First-principles data

| crystal | space group | theory | result |
|---|---|---|---|
| GaSbO₃ | Cc | r²SCAN | mean Bader charge (Ga) 1.96 e; mean Bader charge (Sb) 1.99 e; mean Bader charge (O) -1.32 e |
| Li2SnBr6 | R-3 | r2SCAN+rVV10 | mean Bader charge (Li) 0.91 e; mean Bader charge (Sn) 1.79 e; mean Bader charge (Br) -0.60 e |
| NaAgMnBr6 | P312 | r2SCAN+U+rVV10 | mean Bader charge (Na) 0.88 e; mean Bader charge (Ag) 0.74 e; mean Bader charge (Mn) 1.38 e; mean Bader charge (Br) -0.50 e |
| SrHfGeO₅ | C2/c | r²SCAN | mean Bader charge (Sr) 1.66 e; mean Bader charge (Hf) 2.74 e; mean Bader charge (Ge) 2.46 e; mean Bader charge (O) -1.37 e |